Computed values

At the r²SCAN level, La$_{8}$Rh$_{2}$Ir$_{3}$ [C2/m] shows a La 5d electron count per atom (filled states) of 2.0, a centre of gravity of the occupied La 5d states with respect to the Fermi energy of -2.25 eV, a La 4f electron count per atom (filled states) of 0.2, a centre of gravity of the occupied La 4f states with respect to the Fermi energy of -2.27 eV, a Rh 4d electron count per atom (filled states) of 8.4 and a centre of gravity of the occupied Rh 4d states with respect to the Fermi energy of -2.53 eV.